{"formula": "gas-phase HBr activation by PtCl2(CO) through oxidative addition to yield PtHBrCl2(CO)", "xc": "ωB97X-D3(BJ)", "interatomic distance of the former Br–H bond in the product [Å]": 2.79, "Mayer bond order (MBO) of the cleaved Br–H bond in the product": 0.06, "r_Pt–Br (new bond, product geometry) [Å]": 2.42, "Mayer's bond order for the new platinum-bromine bond in the reaction product": 0.77, "r_Pt–H (new bond, product geometry) [Å]": 1.51, "Mayer's bond order for the new platinum-hydrogen bond in the reaction product": 0.89}
{"formula": "gas-phase HBr activation by Ni(CO)3 through oxidative addition to yield NiHBr(CO)3", "xc": "ωB97X-D3(BJ)", "interatomic distance of the former Br–H bond in the product [Å]": 3.79, "Mayer bond order (MBO) of the cleaved Br–H bond in the product": 0.06, "r_Ni–Br (new bond, product geometry) [Å]": 2.35, "Mayer's bond order for the new nickel-bromine bond in the reaction product": 0.82, "r_Ni–H (new bond, product geometry) [Å]": 1.44, "Mayer's bond order for the new nickel-hydrogen bond in the reaction product": 0.80}